DFT results

gaseous CuHF⁻ (singlet, anion of: fluorohydridocopper) was studied in ωB97X-D3(BJ), where its Cu-H distance equals 1.519 Å, its Cu-F distance equals 1.855 Å and its F-Cu-H angle equals 180 degrees.
Within ωB97X-D3(BJ), gaseous CuH(vtms) (name: hydrido(vinyltrimethylsilane)copper) is found to have a Cu-H distance (center to ligand) of 1.531 Å, a shortest Cu-C distance (center to ligand) of 2.101 Å, a longest Cu-C distance (center to ligand) of 2.126 Å and a H-Cu-vtms angle of 179 degrees.